Computed values

PBE0-D3(BJ)//ωB97X-D3(BJ) run on the gas-phase dissociative ionization e⁻ + n-C3F7OCH3 → CH3OCF2CFCF3⁺ (rearranged) + F + 2 e⁻, parent molecule: heptafluoropropyl methyl ether finished: thermochemical threshold energy at 0 K = 12.45 eV
optB88-vdW//r2SCAN+rVV10 run on amorphous Al2O3 with 7.2 OH per nm², reaction [C3H4F3S]* + MoCl5 → Cl* + [C3H4F3S]MoCl4 at a full inhibitor layer of CF3C2H4SH (bound by CF3C2H4SH + OH* → C3H4SF3* + H2O; 2.7 per nm²), less one molecule per cell,, 1.11 nm² cell (remark: not checked against measurements; one patch of a glass that a learned potential made; the slab has a lower form) finished: reaction energy (from the separated reactants to the separated products) = -0.45 eV
r2SCAN+rVV10 on rescaled r2SCAN geometries run on WN (Pm3̄m), V_N–H complex (remark: not checked against measurements) finished: log10 of the vacancies per host atom needed to trap half of the H (100 °C) = -15.7, log10 of the vacancies per host atom needed to trap half of the H (400 °C) = -9.0, log10 of the vacancies per host atom needed to trap half of the H (800 °C) = -5.9
DFT (LDA) run on La-doped α-PbO₂-type TiO₂ (2 La_Ti + 1 V_O per 12 f.u.), most stable configuration found, fully relaxed cell (remark: the same calculation in r2SCAN+rVV10 missed its lab check; the rutile cell is probably only metastable; the rutile cell is partly reconstructed; the rutile cell can't hold a distortion that may lower it; the α-PbO2-type cell is probably only metastable; the α-PbO2-type cell is partly reconstructed; these methods wrongly put other TiO2 phases below rutile; the α-PbO2-type cell's phonons weren't tested) finished: energy relative to the rutile phase = -97.7 meV per formula unit
r2SCAN on r2SCAN+rVV10 geometries run on m-HfO₂ (1̄11) slab in vacuum (P21/c, 6 cation layers), bare, doped with 1 N for O and 1 F for O per 44 Å² cell, dopants in the outermost cation layer (remark: not checked against measurements) finished: solution energy (taking up HF and NH3 and giving off H2O) = 0.969 eV per N, change on doping in the vacuum-level step (face near the dopants minus far face) = -0.45 eV
r2SCAN + SOC + Boltzmann transport with a constant mean free path run on YMgTl (P-62m), r2SCAN structure (remark: not checked against measurements) finished: transverse orbital magnetoresistance Δρ/ρ (averaged over three axes, with field times mean free path at 100 T nm) = 2.8 %, transverse orbital magnetoresistance Δρ/ρ (averaged over three axes, with field times mean free path at 1000 T nm) = 120 %, longitudinal orbital magnetoresistance Δρ/ρ (averaged over three axes, with field times mean free path at 100 T nm) = 0.89 %, longitudinal orbital magnetoresistance Δρ/ρ (averaged over three axes, with field times mean free path at 1000 T nm) = 16 %
DFT (r2SCAN) run on V_O–H complex near the a-HfO₂/a-InGaZn₄O₇ interface, at a depth of 0.2 Å in amorphous HfO₂ from interface 1 (remark: one site in one model; one charge is only metastable; the passivant doesn't stay bonded at the defect; includes a wider rearrangement of the stack; the same calculation in HSE06 missed its lab check) finished: transition level above valence band of amorphous InGaZn4O7 (+3/+1) = 2.42 eV
a mean-field microkinetic model on optB88-vdW//rev-vdW-DF2 (worse than guessing on published processes) run on thermal ALD of Ir on Ir(111) from IrH(CO)4, then O2, then NH3, doses: 10 Pa for 2 s then 100 Pa for 10 s then 100 Pa for 10 s, with 5 s purges (remark: this model missed its lab check; the model has no sink for the precursor's carbon, so any that stays limits growth; no sign that the precursor is stable) finished: highest temperature of the ALD window (scanned from 50 to 400 °C) = 75 °C
PW6B95-D3(BJ)//ωB97X-D3(BJ) run on gas-phase ligand exchange Ta((CH3)3CN)(N(CH3)2)3 + Si2H6 → TaH((CH3)3CN)(N(CH3)2)2 + CH3N(CH3)SiH2SiH3 (remark: not checked against measurements; the saddle lies below the separated products) finished: activation enthalpy at 298 K (from separated reactants, singlet path) = 15.5 kJ/mol
DFT (r2SCAN) run on TiN (Fm-3m), under a constant hydrostatic tension of 2 GPa, in tension along [111], other stresses relaxed, stress and strain counted from the hydrostatic state finished: stiffness of the softest long-wavelength acoustic wave (at 10% tensile strain) = 110.0 GPa, stiffness of the softest long-wavelength acoustic wave (at 12.5% tensile strain) = 82.0 GPa
ωB97M-V/SMD//B3LYP-D4 run on the aqueous cleavage of the Si-O bond of SiF3-OSi(NH2)3 (a cluster model of silicon oxynitride) by OH⁻, 3 further explicit waters, etchant at 1 mol/L, associative path (remark: this method missed its lab check) finished: Gibbs energy barrier at 25 °C (largest rise from the reactants or any minimum reached first) = 54.2 kJ/mol, log10 of the Eyring rate per bond in s⁻¹ (25 °C, 1 mol/L of etchant) = 3.3
a collision-limit estimate on CCSD(T)//PBE0-D3(BJ) run on gas-phase reaction PH2(OEt) → PH2 + OEt (remark: not checked against measurements) finished: log10 of an upper bound on the high-pressure rate constant in s⁻¹ (200 °C) = -17.5, log10 of an upper bound on the high-pressure rate constant in s⁻¹ (300 °C) = -11.1, log10 of an upper bound on the high-pressure rate constant in s⁻¹ (400 °C) = -6.6
RPBE//rev-vdW-DF2 run on MoOI* → MoI* + O* on the Si-terminated tetragonal MoSi₂(112) surface (remark: this method puts whole depositions too far uphill) finished: reaction energy (each species adsorbed separately) = -0.02 eV
hybrid DFT (HSE06) run on ZnInGaO4 (R3m), Sn on In's site (remark: a further charge may be stable; this method missed its lab check) finished: highest stable charge = 1 e, lowest stable charge = 0.00 e
rev-vdW-DF2 run on CH3 adsorbed on Sc/Si-terminated ScSi(010) (axes c < a < b) (remark: this method missed its lab check; the program warned about an electronic state) finished: adsorption energy (negative if bound) = -2.32 eV, formation energy (against CH4(g) and H2(g)) = 0.14 eV
r2SCAN+rVV10 run on Au cluster with 3 atoms on θ-TaN(0001), the next N sites being fully occupied by NH, before reaction with the surface (remark: this method missed its lab check; the program warned about an electronic state; the slab's magnetism may be an artefact; an idealized termination) finished: energy of the heaped or upright form less the flat-lying form = 0.57 eV
ωB97M-V//ωB97X-D3(BJ) run on gas-phase dissociation TeCl(OiPr) → Te(OiPr) + Cl (remark: not checked against measurements) finished: bond dissociation energy at 0 K = 2.72 eV
DLPNO-CCSD(T)/CBS//B3LYP-D4 plus ωB97M-V/SMD solvation with no outer waters and a literature proton hydration energy run on the aqueous equilibrium [VO(O2)(H2O)4]⁺ ⇌ [VO(O2)(OH)(H2O)3] + H⁺, ligand, in any protonation state: peroxide (remark: the same calculation in ωB97M-V/SMD missed its lab check; the method's mean absolute error on like measurements is 4.4 log units) finished: pKa at 25 °C = 4.3
DFT (r2SCAN) run on vacant O site in amorphous In–Ga–Zn oxide (In:Ga:Zn = 10:1:1), realization no. 6 of the 177-atom cell, electron chemical potential at the CBM, atomic reference ½O₂ (remark: a learned potential made the glass; not checked against measurements; corrected for the glass's own relaxation) finished: lowest formation energy plus long-range migration barrier (charge +2) = 2.02 eV
HISS run on Si, substitutional Mg dopant, N↑ − N↓ equivalent to 2 μB at q = 0 and 1 μB at q = -1 (remark: the spin is unsure; this method missed its lab check) finished: transition level above valence band (0/-1) = 0.62 eV, transition level below conduction band (0/-1) = 0.79 eV
r2SCAN-D4//ωB97X-D3(BJ) run on the gas-phase dissociative ionization e⁻ + Ba(OH) → Ba⁺ + OH + 2 e⁻ (remark: not checked against measurements) finished: thermochemical threshold energy at 0 K = 9.72 eV
HSE06 ΔSCF on r2SCAN geometries run on amorphous indium-zinc oxide (1:3 In:Zn), O atom (of a hydroxyl; neighbours Zn at 1.98 Å (which has 4 O), In at 2.28 Å (5 O); H at 0.987 Å; 0.99 Å from the defect) at interstitial H (charge +1; as a hydroxyl; nearest metals Zn at 2.3 Å, In at 2.7 Å, Zn at 2.7 Å, Zn at 2.8 Å and In at 2.8 Å) (remark: a learned potential made the glass; without the cell's charged background, about 0.2 eV higher per unit of positive charge) finished: core-level O 1s binding-energy shift (relative to its element's mean in the defect-free film) = 1.19 eV
DFT (r2SCAN) run on interstitial B segregated to the tetragonal MoSi₂(110)/TiN(111) interface with N termination of the TiN, most favourable interstitial site, a single solute atom per 0.71 nm², 4:9 in-plane cell ratio, misoriented by 0.1°, TiN strained 0.9%/0.6% (remark: not checked against measurements; an idealized interface, with no sites tried inside the TiN) finished: segregation energy from an interstitial site in bulk MoSi2 (negative if bound) = -2.98 eV
ωB97X-D3(BJ) run on transition state of the gas-phase ligand exchange Al(CH3CH(CH3)O)(CH3)2 + SiH3N(CH3)2 → Al(CH3CH(CH3)O)(N(CH3)2)(CH3) + SiH3CH3, singlet reaction channel finished: Al-C distance (breaking bond) = 2.13 Å, Al-C Mayer bond order (breaking bond) = 0.59, Si-N distance (breaking bond) = 1.95 Å, Si-N Mayer bond order (breaking bond) = 0.63, Al-N distance (forming bond) = 1.90 Å, Al-N Mayer bond order (forming bond) = 0.66